Calculated properties

HSE06 with spin–orbit coupling run on rhombohedral calcium cyanamide in R-3m, rhombohedral, positive charge carriers (holes) finished: S (300 K, doping 1e+18 cm⁻³) = 572 μV K⁻¹, S (300 K, doping 1e+19 cm⁻³) = 375 μV K⁻¹, S (300 K, doping 1e+20 cm⁻³) = 189 μV K⁻¹, S (300 K, doping 1e+21 cm⁻³) = 59 μV K⁻¹
r2SCAN+U run on orthorhombic Cr3YBa2O7 in Pmmm, orthorhombic, at T = 300 K finished: phonon thermal conductivity along the a axis = 5.8 W/(m K), b-direction phonon thermal conductivity k_ph = 6.7 W/(m K), κ_L,c = 4.7 W/(m K)
r2SCAN+U and HSE06 run on monoclinic V2ScO6 in Cm, monoclinic (remark: signs depend on the cell's orientation) finished: piezoelectric stress coefficient e11 = -0.12 C/m², piezoelectric stress coefficient e12 = 0.46 C/m², piezoelectric stress coefficient e13 = -0.07 C/m², piezoelectric stress coefficient e15 = 0.09 C/m², piezoelectric stress coefficient e24 = 0.92 C/m², piezoelectric stress coefficient e26 = 0.35 C/m²
r2SCAN run on defect stannite zinc gallium selenide, at T = 300 K finished: lattice thermal conductivity (k_L) = 9.4 W/(m K), isotopically pure κ_ph = 9.7 W/(m K), lattice thermal conductivity at a grain size of 100 nm = 4.8 W/(m K), lattice contribution to the thermal diffusivity = 5.7 mm²/s, constant-volume heat capacity = 1.63 MJ/(m³ K), heat-capacity-weighted anharmonic phonon linewidth as a percentage of frequency = 0.72
r2SCAN with spin–orbit coupling run on monoclinic MgSb2Se4 in C2/m, monoclinic, electrons in the conduction band (remark: The undoped crystal's own electrons and holes change the coefficient by 10 μV/K or more up to 10¹⁸ per cm³ at 900 K, and the second set's often at heavier doping and lower temperature too. Those values hang on the gap, and on giving electrons and holes the same relaxation time. r2SCAN usually makes a gap too narrow. HSE06 gives these bands a gap of 1.21 eV) finished: S (600 K, doping 1e+18 cm⁻³) = -454 μV K⁻¹, S (600 K, doping 1e+19 cm⁻³) = -262 μV K⁻¹, S (600 K, doping 1e+20 cm⁻³) = -117 μV K⁻¹
r2SCAN+rVV10 run on orthorhombic CoTmCsS3 in Cmcm, orthorhombic finished: phonon cutoff frequency = 344 cm⁻¹, highest LO phonon frequency at Γ = 344 cm⁻¹, average phonon wavenumber = 178 cm⁻¹, first-moment Debye temperature = 341 K, widest gap in the phonon density of states = 54 cm⁻¹, ZPVE = 33.1 meV/atom
r2SCAN run on tetragonal ordered BeTe0.6Se0.4 in I-4m2, tetragonal (remark: signs depend on the cell's orientation) finished: piezoelectric charge constant (d15) = 4.9 pC/N, piezoelectric charge constant (d31) = 2.4 pC/N
r2SCAN run on rhombohedral IrLi6KO6 in R-3m, rhombohedral finished: rms displacement of K along c at 298 K = 0.141 Å, rms displacement of K perpendicular to c at 298 K = 0.112 Å, rms displacement of Li along c at 298 K = 0.091 Å, rms displacement of Li perpendicular to c at 298 K = 0.102 Å, rms displacement of Ir along c at 298 K = 0.053 Å, rms displacement of Ir perpendicular to c at 298 K = 0.060 Å